First-principles data

When Al4PN3 [Pm-3m] is calculated with r²SCAN (remark: doubtful: the cell and its end members may not have kept one structure), the E_mix (ref. AlN and AlP, both Fm3̄m) is 587.5 meV per atom.